DFT results

## rhombohedral Hf1 Nb3 O6 (R-3), La_Hf center, sublattice concentration 1/4
HSE results
computed largest Eg near the Fermi energy: 1.245 eV
computed energy gap between occupied and unoccupied states: 0.774 eV
total magnetic moment per cell: 1 μ_B
maximum local spin moment: 0.171 μ_B

## monoclinic Si15 Sn1 (Cm)
SCAN0 results
computed largest Eg near the Fermi energy: 1.125 eV
computed energy gap between occupied and unoccupied states: 1.125 eV

## triclinic Bi5 Sb1 Se2 Te7 (P1), Vac_Bi[0] center (site 2 of 5), 30-atom host supercell
HSE06+D3(BJ) results
computed largest Eg near the Fermi energy: 0.587 eV
computed energy gap between occupied and unoccupied states: 0.000 eV

## trigonal I1 Na1 Ni1 O6 (P312), Ni_i[0] center, 27-atom host supercell
DD-RSH-CAM results
computed largest Eg near the Fermi energy: 3.020 eV
computed energy gap between occupied and unoccupied states: 3.020 eV
total magnetic moment per cell: 4 μ_B
maximum local spin moment: 1.266 μ_B

## monoclinic Al8 As5 P1 Sb2 (Cm), Vac_Al[0] center (site 5 of 8), 32-atom host supercell
HSE results
remark: doubtful: the cells may be in different spin or electronic states, so their differences needn't come from the stated change
computed largest Eg near the Fermi energy: 0.572 eV
total magnetic moment per cell: 0.000 μ_B
maximum local spin moment: 0.000 μ_B

## monoclinic Cl4 W1 (C2/m)
HSE results
remark: doubtful
computed largest Eg near the Fermi energy: 1.097 eV

## NaRuF6 (R-3), Fe substituting for Ru, 1 in 4
HSE results
remark: doubtful
computed largest Eg near the Fermi energy: 2.968 eV

## thortveitite-type Sc2Ge2O7 (C2/m), Si substituting for Ge, 1 in 6
r²SCAN+D3(BJ)-ATM results
computed largest Eg near the Fermi energy: 5.089 eV
computed energy gap between occupied and unoccupied states: 5.089 eV